Computed values

HSE06 run on Na3LiSn2O6 (sodium lithium tin oxide) (C2/m, #12) finished: calculated band gap = 4.49 eV
HSE06 run on KGdMnTe3 (Cmcm) finished: calculated band gap = 2.15 eV
HSE06 run on C8H15B9O2Ru (P21, #4) finished: calculated band gap = 4.24 eV
HSE06 run on FrGdMo2O8 (francium gadolinium molybdenum oxide) (P-3m1, #164) finished: calculated band gap = 5.53 eV
HSE06 run on Rb2Pt(H2O2)(CN)4 (C2/c, #15) finished: calculated band gap = 2.59 eV
r²SCAN run on Mg5HfPd4 (P4/mmm) finished: calculated band gap = 0.00 eV
HSE06 run on Rb2US2Br2 (I4/mmm, #139) finished: calculated band gap = 2.45 eV
r²SCAN+U run on Ba3NiSb2O9 (P63mc) finished: calculated band gap = 1.53 eV